Simulation summary

Formula	Case	Functional	εzz (z normal to the (0001) plane) [%]
WC-type MoP	(0001) in-plane biaxial strain of -2.4%	DFT (PBEsol)	1.641